{"formula": "reaction Ti(C6H6)2* → Ti(C6H6)* + C6H6* on Si-terminated C54-TiSi2(111) precovered with 17.6 Si per nm²", "case": "in-plane cell area 1.82 nm²", "xc": "harmonic transition-state theory on optB88-vdW//rev-vdW-DF2", "remark": "the same calculation in rev-vdW-DF2 missed its lab check on clean surfaces' barriers; the surface itself rearranges; the layer rearranges into a lower form than its reference; an adsorbed state may be short-lived; the layer is metastable; DFT didn't follow the whole path", "common logarithm of the rate constant of the back reaction in s⁻¹ per site, at 300 °C and unit coverages": -7.4}
{"formula": "Zn(C2H5)Cl* → ZnCl* + C2H5* on Ru(0001)", "xc": "harmonic transition-state theory on RPBE//rev-vdW-DF2", "remark": "only an estimate, as no saddle converged; a reactant or product has no intact minimum", "common logarithm of the rate constant of the back reaction in s⁻¹ per site, at 300 °C and unit coverages": 1.2}
{"formula": "reaction Al(C2H5)2(hfac)* → Al(C2H5)2* + hfac* on Al-terminated θ-CuAl2(001)", "case": "hfac: hexafluoroacetylacetonate", "xc": "harmonic transition-state theory on rev-vdW-DF2", "remark": "this method missed its lab check on barriers; the surface itself rearranges; the barrier may be too low, as DFT didn't follow the whole path; DFT didn't follow the whole path", "common logarithm of the rate constant of the back reaction in s⁻¹ per site, at 300 °C and unit coverages": 5.0}
{"formula": "Al(CH3)2* + RhF6* → Al(CH3)2F* + RhF5* on Rh(111)", "xc": "harmonic transition-state theory on rev-vdW-DF2", "remark": "this method missed its lab check on barriers; the saddle is only one stage's, and another may be higher; DFT didn't follow the whole path", "common logarithm of the rate constant of the back reaction in s⁻¹ per site, at 300 °C and unit coverages": -9.0}
{"formula": "reaction Co(iPr-amd)2* → Co(iPr-amd)* + iPr-amd* on Al/Co-terminated CoAl(110)", "case": "iPr-amd: N,N'-diisopropylacetamidinate", "xc": "harmonic transition-state theory on RPBE//rev-vdW-DF2", "remark": "the program warned about an electronic state; the saddle has no imaginary mode on a rigid slab; may be bound too weakly, as this method favours another spin; DFT didn't follow the whole path", "common logarithm of the rate constant of the back reaction in s⁻¹ per site, at 300 °C and unit coverages": -8.7}
{"formula": "NH3 + O → NH2 + OH reaction with all species adsorbed on Mo(321)", "xc": "harmonic transition-state theory on optB88-vdW//rev-vdW-DF2", "remark": "the same calculation in rev-vdW-DF2 missed its lab check on barriers", "common logarithm of the rate constant of the back reaction in s⁻¹ per site, at 300 °C and unit coverages": 3.0}
{"formula": "reaction cyclo[CCCHCHCH]* → CHCHCCCH* on Co/Si-terminated CoSi(100) precovered with 16.2 Si per nm²", "case": "in-plane cell area 1.17 nm²", "xc": "harmonic transition-state theory on RPBE//rev-vdW-DF2", "remark": "the surface itself rearranges; the layer rearranges into a lower form than its reference; an adsorbed state may be short-lived; the barrier may be far too high, as the path may not begin at the reactant's lowest pose; the layer is metastable", "log₁₀ of the backward rate constant k_b (s⁻¹) at 300 °C": -4.7}
{"formula": "SiClI3* → SiClI2* + I* on the Si-terminated tetragonal MoSi2(112) surface", "xc": "harmonic transition-state theory on RPBE//rev-vdW-DF2", "remark": "the saddle is mainly another motion than the bond's breaking; further bonds break past the saddle", "common logarithm of the rate constant of the back reaction in s⁻¹ per site, at 300 °C and unit coverages": 8.3, "log₁₀ of the surface reaction probability per collision from the gas phase at 300 °C": -0.2}
{"formula": "hydrogen transfer from adsorbed SiH2OCH(CH2N(CH3)2)(CH3) to the Ni/Si-terminated NiSi(111) surface leaving adsorbed SiHOCH(CH2N(CH3)2)(CH3)", "xc": "harmonic transition-state theory on rev-vdW-DF2", "remark": "this method missed its lab check on barriers; the surface itself rearranges; the barrier may be too low, as DFT didn't follow the whole path", "common logarithm of the rate constant of the back reaction in s⁻¹ per site, at 300 °C and unit coverages": 7.1}
{"formula": "the reaction H2O* + Cl* → HCl* + OH* on Si-terminated CoSi2(111)", "xc": "harmonic transition-state theory on RPBE//rev-vdW-DF2", "remark": "no saddle was found on the path", "common logarithm of the rate constant of the back reaction in s⁻¹ per site, at 300 °C and unit coverages": 12.4}
{"formula": "CO* → C* + O* on the Si-terminated (10-12) surface of TaSi2", "xc": "harmonic transition-state theory on RPBE//rev-vdW-DF2", "remark": "the surface itself rearranges", "common logarithm of the rate constant of the back reaction in s⁻¹ per site, at 300 °C and unit coverages": -3.3}
{"formula": "the reaction Ta(CH3)3Cl2* + AlI2* → Ta(CH3)3Cl* + AlClI2* on Al-terminated Al3Ta(110)", "xc": "harmonic transition-state theory on optB88-vdW//rev-vdW-DF2", "remark": "the same calculation in rev-vdW-DF2 missed its lab check on barriers; only an estimate, as no saddle converged", "common logarithm of the rate constant of the back reaction in s⁻¹ per site, at 300 °C and unit coverages": -3.8}